Calculated properties

Within r2SCAN+SOC, the (010) facet of orthorhombic Ir2Si (No. 62) (film 8.0 angstroms in thickness) is found to have a density of electronic states g(E) within roughly 0.2 eV on either side of the Fermi level of 0.744 states/eV per atom.